{"compound": "CrB-type GeY(0 1 0) slab", "system": "10.8 Å thick film", "method": "GGA-PBEsol", "work function [eV]": 2.55}
{"compound": "yttrium nickel borocarbide(1 0 0) slab", "space_group": "I4/mmm", "system": "3.5 Å thick film", "method": "GGA-PBE", "work function [eV]": 4.03}
{"compound": "CoNi3Si2(0 1 0) slab", "space_group": "P21/m", "system": "5.5 Å thick film", "method": "LDA", "work function [eV]": 5.08}
{"compound": "Pt2GeSi", "space_group": "P21/c", "system": "(001) surface, 3.7 Å film", "method": "r²SCAN+rVV10", "work function [eV]": 5.12}
{"compound": "B2Fe3Ni(1 1 0) slab", "space_group": "Fmm2", "system": "5.4 Å thick film", "method": "GGA-PBEsol", "work function [eV]": 4.47}
{"compound": "NiPtSi2(0 1 0) slab", "space_group": "Pmc21", "system": "11.7 Å thick film", "method": "GGA-PBEsol", "work function [eV]": 4.62}
{"compound": "thortveitite-type manganese pyrovanadate(0 1 0) slab", "system": "12.8 Å thick film", "method": "LDA", "work function [eV]": 5.03}
{"compound": "samarium monotelluride(10-10) slab", "space_group": "P63/mmc", "system": "7.6 Å thick film", "method": "LDA", "work function [eV]": 3.94}
{"compound": "titanium nitride(0 0 1) slab", "system": "18.9 Å thick film", "method": "vdW-DF-C09", "work function [eV]": 2.94, "experiment": "TiN (Fm-3m): work function = 3.75 eV"}
{"compound": "Li2AgP", "space_group": "P63/mmc", "system": "(0001) surface, 19.0 Å film", "method": "GGA-PBEsol", "work function [eV]": 2.01}
{"compound": "TiCoNi2Al2", "space_group": "Amm2", "system": "(010) surface, 8.3 Å film", "method": "LDA", "work function [eV]": 4.52}
{"compound": "yttrium antimonide", "system": "(001)-oriented film, around 12 angstroms thick, outermost yttrium swapped out for lanthanum", "method": "GGA-PBEsol", "work function [eV]": 3.79}